First-principles data

compound & symmetry & system & functional & remark & surface energy per unit area [J/m²] & lab value \\
\hline
CuYAs$_{2}$(100) slab & No. 139 & 7.7 Å film & GAM & doubtful: it includes the strain energy of another functional's geometry & 0.78 & - \\
B2 HgCa(110) slab & - & 7.9 Å film & rev-vdW-DF2 & - & 0.73 & - \\
InPd$_{2}$Ti(10$\bar{1}$0) slab & No. 194 & 7.6 Å film & PET-MAD-S 1.6 (machine-learned potential) & - & 1.68 & - \\
AuPtLaSi$_{2}$(100) slab & No. 129 & 8.6 Å film & PET-OMat-S (machine-learned potential) & - & 1.14 & - \\
Sc2Cu2Bi & P4/mbm & (101) surface, 10.0 Å film & GGA-PBEsol & - & 1.33 & - \\
Zr2S3 & C2/m & (010) surface, 16.1 Å film & HSE06 & doubtful: it includes the strain energy of another functional's geometry & 0.68 & - \\
Sc3Zr2N4 & R-3m & (10-11) surface, 11.0 Å film & vdW-DF3-opt2 & doubtful: it includes the strain energy of another functional's geometry & 2.84 & - \\
Hf5C4N & I4/m & (110) surface, 10.3 Å film & GGA-PBEsol & - & 3.04 & - \\
Al$_{2}$FeMn(110) slab & No. 63 & 12.2 Å film & r²SCAN & doubtful: it includes the strain energy of another functional's geometry & 1.57 & - \\
BiPbFr(010) slab & No. 44 & 7.2 Å film & HSE06 & - & 0.12 & - \\
Zn$_{3}$S$_{2}$Te(10$\bar{1}$0) slab & No. 186 & 3.4 Å film & optPBE-vdW & doubtful: it includes the strain energy of another functional's geometry & 0.49 & - \\
W$_{3}$GeSi$_{5}$(110) slab & No. 107 & 9.1 Å film & N12 & doubtful: it includes the strain energy of another functional's geometry & 2.57 & - \\
Zn$_{2}$Cu$_{3}$Mg(10$\bar{1}$0) slab & No. 194 & 3.6 Å film & WC & doubtful: it includes the strain energy of another functional's geometry & 1.86 & - \\
ramsdellite TiO2 & Pnma & (100) surface, 4.7 Å film & HSE06 & doubtful: it includes the strain energy of another functional's geometry & 0.52 & TiO2 (rutile, P42/mnm): mean surface energy = 2.2 J/m² (surface enthalpy) \\
Ti2TaMn3 & P4/mmm & (110) surface, 8.4 Å film & GGA-PBEsol & doubtful & 3.00 & - \\
TiSi$_{2}$C$_{3}$(11$\bar{2}$0) slab & No. 156 & 9.4 Å film & vdW-DF3-opt1 & doubtful: it includes the strain energy of another functional's geometry & 2.47 & - \\
orthorhombic gadolinium chromite(100) slab & - & 11.0 Å film & HSE06 & not the ground state; doubtful: it includes the strain energy of another functional's geometry & 1.57 & - \\
GdPdBi & F-43m & (110) surface, 4.7 Å film & r²SCAN & - & 1.01 & - \\
In$_{5}$Ti$_{4}$Sc(110) slab & No. 123 & 8.5 Å film & GGA-PBEsol & - & 1.33 & - \\
Co$_{2}$Sc$_{7}$Se$_{2}$(010) slab & No. 44 & 6.9 Å film & HSE06 & doubtful: it includes the strain energy of another functional's geometry & 1.89 & - \\
Pd$_{6}$SiSb$_{2}$(10$\bar{1}$0) slab & No. 189 & 12.1 Å film & GGA-PBEsol & - & 0.97 & - \\
Pt$_{2}$YMg(110) slab & No. 123 & 7.3 Å film & TM & doubtful: it includes the strain energy of another functional's geometry & 1.30 & - \\
BiTeS(010) slab & No. 12 & 8.5 Å film & HSE06 & doubtful: it includes the strain energy of another functional's geometry & 0.22 & - \\
InBNP(010) slab & No. 8 & 7.5 Å film & vdW-DF2 & doubtful: it includes the strain energy of another functional's geometry & -0.57 & - \\